* Sb2SeTe2, freestanding sheet: GGA-PBE (remark: doubtful) IP 5.5 eV
* SiGe (P-6m2): HSE calculated direct gap E_g,dir 0.831 eV
* monoclinic ZrPtS4 (P2/m), -3% biaxial strain in the (100) plane, other dimensions held: PBE+D3(BJ) hole effective mass m_h* harmonically averaged over directions 0.475 m_e, strain-induced change in total energy 19.56 meV per atom, mean in-plane stress σ_∥ (positive = tensile) -5.351 GPa
* manganosite (MnO): GGA-PBEsol (remark: not the ground state) bulk modulus B_0 116 GPa; vs expt.: bulk modulus 147.27 GPa (rock salt, 296 K, adiabatic, pulse ultrasonics)
* orthorhombic RuCuAl2 (Cmme), +1.2% uniaxial strain along [100]: MACE-MPA-0 (machine-learned potential) strain-induced change in total energy 1.762 meV per atom, uniaxial normal stress (compression negative) 3.409 GPa
* Bi2Sb2STe5, sheet: r²SCAN+D3(BJ) (remark: doubtful: it includes the strain energy of another functional's geometry) ΔH_f -0.2 eV atom⁻¹
* orthorhombic MoAg (Cmmm): GGA-PBE D(E) averaged from about 0.2 eV below to about 0.2 eV above E_F 0.677 states/eV per atom
* cubic Cs2AuAsF6 (Fm-3m): GGA-PBEsol calculated direct gap E_g,dir 1.472 eV
* trigonal Ba3PbTa2O9 (P-3m1): r²SCAN calculated E_gap 2.9 eV
* monoclinic TaPtS4 (P2/m), on the lattice of VPtS4: PBE+D3(BJ) mean NN distance 2.415 Å, mean bond length between the Ta site and its 6 nearest neighbours 2.446 Å
* Mg2PbSi (P63/mmc): GGA-PBEsol ΔH_f 0.3 eV atom⁻¹
* monoclinic HfV2TiSi8 (Cm): r²SCAN+rVV10 (remark: doubtful: it includes the strain energy of another functional's geometry) ΔH_f -0.4 eV atom⁻¹
* orthorhombic BaSr2Ru3O9 (Cmmm), -4.5% biaxial strain in the (100) plane: MS2 (remark: doubtful: the cell isn't fully relaxed) average volume per atom 12 A^3/atom
* ZrTiO4 (I41/amd), +1% biaxial strain in the (100) plane: GGA-PBE hole effective mass m_h* harmonically averaged over directions 3.040 m_e, strain-induced change in total energy 2.533 meV per atom, mean in-plane stress σ_∥ (positive = tensile) 3.222 GPa
* Ni, +1.5% biaxial strain in the (001) plane: GGA-PBE D(E) averaged from about 0.2 eV below to about 0.2 eV above E_F 1.724 states/eV per atom, mean Fermi speed 2.745 10⁵ m/s, spin polarization near the Fermi level -80.00 %, largest single-site spin moment (m_max) 0.667 Bohr magnetons, strain-induced change in total energy 3.608 meV per atom, mean in-plane stress σ_∥ (positive = tensile) 3.447 GPa; vs expt.: unstrained Ni (fcc, Fm-3m): ordered moment 0.6 μB (for Ni, 0 K, neutron diffraction)
* MgCuO2 (P4mm): MACE-MPA-0 (machine-learned potential) (remark: doubtful: it includes the strain energy of another functional's geometry) ΔH_f -1.5 eV atom⁻¹